First-principles data

1. bare Mo(110), surface Mo atom (bonded to 10 Mo, and to 2 C of the adsorbate; 0.1 Å above the adsorbate-free surface's top heavy atom; one of 2 alike) beside intact adsorbed Ru(EtCp)2, coverage 0.89 per nm²: RPBE ΔSCF on r²SCAN+rVV10 geometries (remark: its lab check passed, but had no case like this; partly dissociated, with a bond stretched by over 18%) core-level Mo 3d5/2 binding energy (from the Fermi level, calibrated to one measured line) 227.69 eV, core-level Mo 3d5/2 binding-energy shift (relative to the substrate's own line) -0.21 eV